When Y2Al3Ge (R-3m) is calculated with r²SCAN, with independent particles, the 365 nm k value of the film is 3.26 and the 365 nm refractive index (RI) of the film is 2.60.

We ran r²SCAN, with independent particles on ZnSc4N3 (P63/mmc) and found that its 365 nm k value of the film is 1.23 and its 365 nm refractive index (RI) of the film is 2.35.

We ran r²SCAN, with independent particles on CoO2 (Pnnm, no. 58) and found that its 365 nm k value of the film is 1.63 and its 365 nm refractive index (RI) of the film is 2.80.

When Sc2Ni2GeTe (I-42d) is calculated with r²SCAN with the gap of HSE06, with independent particles, the 365 nm k value of the film is 2.30 and the 365 nm refractive index (RI) of the film is 3.36.

We ran r²SCAN, with independent particles on PtGaSi (Cmce, no. 64) and found that its 365 nm k value of the film is 2.44 and its 365 nm refractive index (RI) of the film is 3.01.

We ran r²SCAN, with independent particles on Ba2Sb3As (Pm) and found that its 365 nm k value of the film is 2.27 and its 365 nm refractive index (RI) of the film is 2.94.

We ran r²SCAN, with independent particles on SrOs3RhB4 (I-4, no. 82) and found that its 365 nm k value of the film is 2.54 and its 365 nm refractive index (RI) of the film is 2.44.

When Y3Ta3OsIr4PtSb6 (P-62m) is calculated with r²SCAN, with independent particles, the 365 nm k value of the film is 2.63 and the 365 nm refractive index (RI) of the film is 3.44.

When TaVMoSi6 (P2, no. 3) is calculated with r²SCAN, with independent particles, the 365 nm k value of the film is 2.31 and the 365 nm refractive index (RI) of the film is 4.01.

When Sc3Os4In (Im-3m) is calculated with r²SCAN, with independent particles, the 365 nm k value of the film is 2.66 and the 365 nm refractive index (RI) of the film is 3.50.

We ran r²SCAN+rVV10 with the gap of HSE06, with independent particles on Mg2Cd8Sb3As17 (C2) and found that its 365 nm k value of the film is 2.80 and its 365 nm refractive index (RI) of the film is 3.72.

When ScSiTe3 (R-3, no. 148) is calculated with r²SCAN with the gap of HSE06, with independent particles, the 365 nm k value of the film is 1.05 and the 365 nm refractive index (RI) of the film is 3.48.

We ran r²SCAN, with independent particles on W4NiOs5 (Amm2, no. 38) and found that its 365 nm k value of the film is 3.34 and its 365 nm refractive index (RI) of the film is 3.54.

When BiIr2SbS2 (P2_1, no. 4) is calculated with r²SCAN with the gap of HSE06, with independent particles, the 365 nm k value of the film is 2.24 and the 365 nm refractive index (RI) of the film is 3.93.

When Sc4AsSe4 (I4/m, no. 87) is calculated with r²SCAN, with independent particles, the 365 nm k value of the film is 1.29 and the 365 nm refractive index (RI) of the film is 2.73.

When D022 TaPt3 (I4/mmm) is calculated with r²SCAN, with independent particles, the 365 nm k value of the film is 4.11 and the 365 nm refractive index (RI) of the film is 4.54.

When BaPtSb (P-6m2, no. 187) is calculated with r²SCAN, with independent particles, the 365 nm k value of the film is 1.11 and the 365 nm refractive index (RI) of the film is 2.46.

We ran r²SCAN with the gap of HSE06, with independent particles on Ti2TaFe2NiAs3 (I-4m2) and found that its 365 nm k value of the film is 2.92 and its 365 nm refractive index (RI) of the film is 4.09.

We ran r²SCAN, with independent particles on Sr2AuSi3 (Fmmm, no. 69) and found that its 365 nm k value of the film is 2.24 and its 365 nm refractive index (RI) of the film is 2.86.

When Li2In3Si2Sb (Imm2) is calculated with r²SCAN with the gap of HSE06, with independent particles, the 365 nm k value of the film is 2.84 and the 365 nm refractive index (RI) of the film is 4.13.

When TiTa3Re4 (Im-3m) is calculated with r²SCAN, with independent particles, the 365 nm k value of the film is 2.81 and the 365 nm refractive index (RI) of the film is 3.94.

We ran r²SCAN, with independent particles on V3O8 (Cmmm) and found that its 365 nm k value of the film is 1.88 and its 365 nm refractive index (RI) of the film is 2.76.

We ran r²SCAN, with independent particles on TiWSi4 (F222, no. 22) and found that its 365 nm k value of the film is 2.32 and its 365 nm refractive index (RI) of the film is 3.91.

We ran r²SCAN+U, with independent particles on Zr2TiO3 (P-62m) and found that its 365 nm k value of the film is 2.59 and its 365 nm refractive index (RI) of the film is 1.96.